Calculated properties

| Compound | Symmetry | Functional | Remark | Formation energy [eV/atom] |
|---|---|---|---|---|
| Ti2SnS6 | P-3m1 | r²SCAN | doubtful: it includes the strain energy of another functional's geometry | -1.15 |
| Co$_{3}$O$_{8}$P$_{2}$ | Cmce | r²SCAN | - | -1.88 |